| compound | symmetry | system | theory | result |
|---|---|---|---|---|
| cubic Re1 Ru1 V2 | Fm-3m | - | DFT (PBEsol) | density of states within about 0.2 eV of the Fermi energy 0.935 states/eV per atom |
| Cd3SeTe2 | P-3m1 | at 4.5 GPa | DFT (PBE) | density of states within about 0.2 eV of the Fermi energy 0.329 states/eV per atom |
| alpha-Hf | - | uniaxial strain ε = -1% along [11-20] | DFT-LDA | density of states within about 0.2 eV of the Fermi energy 0.842 states/eV per atom; avg. Fermi velocity vF 3.772 10⁵ m/s |
| PtIrGeSi | Pmn21 | -2% uniaxial strain along [010] | DFT (PBEsol) | density of states within about 0.2 eV of the Fermi energy 0.140 states/eV per atom; ΔE vs. the undeformed cell 6.101 meV/atom; applied uniaxial stress (σ > 0 for tension) -6.531 GPa |